Task: estimate the r²SCAN+D3(BJ)-ATM result for Zn-site Au (Au$_{Zn}$) (site 3 of 3) in Sr$_2$Pd$_3$CuZn$_4$ (P-4m2, No. 115) (12.5% Au doping).
Answer: density of states within about 0.4 eV of the Fermi level 0.363 states/eV per atom

Task: estimate the hybrid DFT (HSE06) result for In-site Ge (Ge$_{In}$) (next to 3 Cu and 7 Ni) in Ni$_5$Cu$_3$In$_4$ (P2/m, No. 10) (1-in-8 replacement).
Answer: density of states within about 0.4 eV of the Fermi level 0.343 states/eV per atom